BaGa2Se6Si [P1, triclinic] was studied in AMSET without the carriers' screening of phonons (r2SCAN's bands fitted to HSE06's, with spin-orbit coupling), where its μe (AMSET, 600 K) equals 9 cm2/V·s, its (S²σ)_max (n-type, T = 600 K, AMSET) equals 5.8 μW/(cm K²), its AMSET-predicted Seebeck coefficient α at 600 K for 10¹⁹ cm⁻³ electron doping equals -364 uV/K, its zT_max (n-type, 600 K, assumed κ_lat) equals 0.25, its electron mobility μe at 600 K along the second-highest-mobility axis (AMSET) equals 4 cm2/V·s and its Fröhlich scattering rate for electrons in the pristine material at 600 K equals 335.4 per ps.
S4Sn3 [C2/m, monoclinic] was studied in AMSET without the carriers' screening of phonons (r2SCAN's bands fitted to HSE06's, with spin-orbit coupling), where its μe (AMSET, 600 K) equals 85 cm2/V·s, its (S²σ)_max (n-type, T = 600 K, AMSET) equals 6.8 μW/(cm K²), its AMSET-predicted Seebeck coefficient α at 600 K for 10¹⁹ cm⁻³ electron doping equals -224 uV/K, its zT_max (n-type, 600 K, assumed κ_lat) equals 0.31, its electron mobility μe at 600 K along the second-highest-mobility axis (AMSET) equals 51 cm2/V·s and its Fröhlich scattering rate for electrons in the pristine material at 600 K equals 86.7 per ps.
Within AMSET without the carriers' screening of phonons (r2SCAN's bands fitted to HSE06's, with spin-orbit coupling), ordered Hg0.5Cd0.5Te [P-4m2, tetragonal] is found to have a μe (AMSET, 600 K) of 530 cm2/V·s, a (S²σ)_max (n-type, T = 600 K, AMSET) of 3.5 μW/(cm K²), an AMSET-predicted Seebeck coefficient α at 600 K for 10¹⁹ cm⁻³ electron doping of -80 uV/K, a zT_max (n-type, 600 K, assumed κ_lat) of 0.18, an electron mobility μe at 600 K along the second-highest-mobility axis (AMSET) of 537 cm2/V·s and a Fröhlich scattering rate for electrons in the pristine material at 600 K of 50.1 per ps.
AsFeTe [P2_1/c, monoclinic] was studied in AMSET without the carriers' screening of phonons (r2SCAN's bands fitted to HSE06's, with spin-orbit coupling), where its μe (AMSET, 600 K) equals 16 cm2/V·s, its (S²σ)_max (n-type, T = 600 K, AMSET) equals 81.5 μW/(cm K²), its AMSET-predicted Seebeck coefficient α at 600 K for 10¹⁹ cm⁻³ electron doping equals -587 uV/K, its zT_max (n-type, 600 K, assumed κ_lat) equals 2.01, its electron mobility μe at 600 K along the second-highest-mobility axis (AMSET) equals 15 cm2/V·s and its Fröhlich scattering rate for electrons in the pristine material at 600 K equals 61.2 per ps.
Within AMSET without the carriers' screening of phonons (r2SCAN's bands fitted to HSE06's, with spin-orbit coupling), Ag3S4Ta [P-43m, cubic] is found to have a μe (AMSET, 600 K) of 28 cm2/V·s, a (S²σ)_max (n-type, T = 600 K, AMSET) of 5.7 μW/(cm K²), an AMSET-predicted Seebeck coefficient α at 600 K for 10¹⁹ cm⁻³ electron doping of -371 uV/K, a zT_max (n-type, 600 K, assumed κ_lat) of 0.28, an electron mobility μe at 600 K along the second-highest-mobility axis (AMSET) of 28 cm2/V·s and a Fröhlich scattering rate for electrons in the pristine material at 600 K of 54.0 per ps.
Within AMSET without the carriers' screening of phonons (r2SCAN's bands fitted to HSE06's, with spin-orbit coupling), ordered Mg0.5Hg0.5Te [I-42d, tetragonal] (temperature: 600, bands: hse06, carriers: electrons, doping: 19) is found to have a μe (AMSET, 600 K) of 103 cm2/V·s, an electron mobility μe at 600 K along the second-highest-mobility axis (AMSET) of 103 cm2/V·s, a fraction of electron scattering due to polar phonons in the pure crystal at 600 K of 97 %, a Fröhlich scattering rate for electrons in the pristine material at 600 K of 112.2 per ps, a μe (n = 10¹⁹ cm⁻³, 600 K, AMSET) of 84 cm2/V·s and an electrical conductivity σ calculated with AMSET for 10¹⁹ cm⁻³ electron doping at 600 K of 135 S/cm.
BeMgSe2 [I-42d, tetragonal] was studied in AMSET without the carriers' screening of phonons (r2SCAN's bands fitted to HSE06's, with spin-orbit coupling), where its μe (AMSET, 600 K) equals 38 cm2/V·s, its (S²σ)_max (n-type, T = 600 K, AMSET) equals 4.8 μW/(cm K²), its AMSET-predicted Seebeck coefficient α at 600 K for 10¹⁹ cm⁻³ electron doping equals -258 uV/K, its zT_max (n-type, 600 K, assumed κ_lat) equals 0.21, its electron mobility μe at 600 K along the second-highest-mobility axis (AMSET) equals 41 cm2/V·s and its Fröhlich scattering rate for electrons in the pristine material at 600 K equals 113.7 per ps.
Cu2Ga2Se3Te [C2, monoclinic] was studied in AMSET without the carriers' screening of phonons (r2SCAN's bands fitted to HSE06's, with spin-orbit coupling), where its μe (AMSET, 600 K) equals 489 cm2/V·s, its AMSET-predicted Seebeck coefficient α at 600 K for 10¹⁹ cm⁻³ electron doping equals -142 uV/K, its electron mobility μe at 600 K along the second-highest-mobility axis (AMSET) equals 500 cm2/V·s, its Fröhlich scattering rate for electrons in the pristine material at 600 K equals 24.4 per ps, its fraction of electron scattering due to polar phonons in the pure crystal at 600 K equals 93 % and its electrical conductivity σ calculated with AMSET for 10¹⁹ cm⁻³ electron doping at 600 K equals 439 S/cm.
ordered Mg0.5Zn0.5S [P-4m2, tetragonal] was studied in AMSET without the carriers' screening of phonons (r2SCAN's bands fitted to HSE06's, with spin-orbit coupling), where its μe (AMSET, 600 K) equals 55 cm2/V·s, its (S²σ)_max (n-type, T = 600 K, AMSET) equals 3.1 μW/(cm K²), its AMSET-predicted Seebeck coefficient α at 600 K for 10¹⁹ cm⁻³ electron doping equals -203 uV/K, its zT_max (n-type, 600 K, assumed κ_lat) equals 0.16, its electron mobility μe at 600 K along the second-highest-mobility axis (AMSET) equals 55 cm2/V·s and its Fröhlich scattering rate for electrons in the pristine material at 600 K equals 123.5 per ps.
Cd3STe2 [Cc, monoclinic] (temperature: 600, bands: hse06, carriers: electrons, doping: 19) was studied in AMSET without the carriers' screening of phonons (r2SCAN's bands fitted to HSE06's, with spin-orbit coupling), where its μe (AMSET, 600 K) equals 166 cm2/V·s, its electron mobility μe at 600 K along the second-highest-mobility axis (AMSET) equals 168 cm2/V·s, its fraction of electron scattering due to polar phonons in the pure crystal at 600 K equals 97 %, its Fröhlich scattering rate for electrons in the pristine material at 600 K equals 77.1 per ps, its μe (n = 10¹⁹ cm⁻³, 600 K, AMSET) equals 124 cm2/V·s and its electrical conductivity σ calculated with AMSET for 10¹⁹ cm⁻³ electron doping at 600 K equals 198 S/cm.
Within AMSET without the carriers' screening of phonons (r2SCAN's bands fitted to HSE06's, with spin-orbit coupling), Ag2Ga2TeSe3 [C2] is found to have a μe (AMSET, 600 K) of 257 cm2/V·s, a (S²σ)_max (n-type, T = 600 K, AMSET) of 5.9 μW/(cm K²), an AMSET-predicted Seebeck coefficient α at 600 K for 10¹⁹ cm⁻³ electron doping of -143 uV/K, a zT_max (n-type, 600 K, assumed κ_lat) of 0.28, an electron mobility μe at 600 K along the second-highest-mobility axis (AMSET) of 254 cm2/V·s and a Fröhlich scattering rate for electrons in the pristine material at 600 K of 46.9 per ps.